DFT results

Compound & Method & Remark & Radius of the largest interstitial hole, to the nearest nucleus [Å] \\
\hline
fcc Cu [110]-tilt asymmetric GB (-1 1 11)/(-7 7 5) (55.9°) & r2SCAN & a lower structure may exist & 1.94 \\
Σ25(710)[001] symmetric tilt GB in fcc Ir & r2SCAN & - & 2.37 \\
(31-42) twin interface in Ru (hcp) & r2SCAN & - & 2.17 \\